Formula & Space group & System & Functional & Result \\
\hline
tetragonal tantalum arsenide (TaAs) & I4$_{1}$md & +1% biaxial strain in the (001) plane & MACE-MPA-0 (machine-learned potential) & lowest zone-centre optic mode frequency (negative when imaginary) 109.5 cm^-1 \\
tetragonal LuCo$_{2}$GeSi & I4mm & - & DFT (PBE) & lowest zone-centre optic mode frequency (negative when imaginary) 118.4 cm^-1 \\
monoclinic magnesium zinc oxide (MgZn$_{4}$O$_{5}$) & C2/m & -1.5% biaxial strain in the (001) plane & r2SCAN meta-GGA & lowest zone-centre optic mode frequency (negative when imaginary) 132.0 cm^-1; mean electronic dielectric constant ε$_{∞}$ 4.307; zero-frequency electronic refractive index (directional average) 2.075 \\
tetragonal barium tin titanium oxide (Ba$_{2}$SnTiO$_{6}$) & P4/mmm & +3% biaxial strain in the (001) plane & rigid-ion Morse (force field) & lowest zone-centre optic mode frequency (negative when imaginary) 94.28 cm^-1 \\